Calculated properties

Crystal	Space group	Case	Functional	Work function [eV]
hexagonal AlHfTi	P6₃/mmc	(112̄0) slab	r2SCAN	4.41
tetragonal Mo₇Zr	P4/mmm	(112) slab	r2SCAN	4.38
monoclinic Hf₄MgN₅	C2/m	(201) slab	r2SCAN	2.68
Y2Fe12Co5	R-3m	(10-11) surface	r2SCAN	3.81
monoclinic Al₇La₂	C2/m	(311̄) slab	r2SCAN	3.75
rhombohedral Bi₈S₃	R3̄m	(011̄5) slab	r2SCAN	4.06
orthorhombic N₂SiTi₄	Cmcm	(130) slab	r2SCAN	3.83
MnPd2Ag	I4/mmm	(112) surface	r2SCAN	4.52
TiCu3	Pmmn	(021) surface	r2SCAN	4.42
orthorhombic Hg₂PmTe	Cmcm	(151) slab	r2SCAN+rVV10	3.33
tetragonal Ta₅W₄	I4/mmm	(211) slab	r2SCAN	4.32
hexagonal Mg₅Pd₂	P6₃/mmc	(112̄0) slab	r2SCAN	3.76